{"formula": "AgHg2InSe4", "sg": "Cm", "xc": "PBE", "average distance from the Hg site to its 4 nearest neighbors [angstrom]": 2.710}